Simulation summary

1. 4H-CSi, N at the C position complexed with interstitial H (N(C)–H(i)), 4H polytype, charge +1, spin 1/2, on the quasi-cubic site of C, about Cs symmetry, nucleus: H with 3 Si at 1.92 to 2.00 Å and 3 C at 2.06 to 2.12 Å, part of the defect and with the most spin: HSE06 (remark: this charge is never the stable one) principal ¹H hyperfine value (smallest in size) 999 MHz, principal ¹H hyperfine value (middle in size) 1001 MHz, principal ¹H hyperfine value (largest in size) 1008 MHz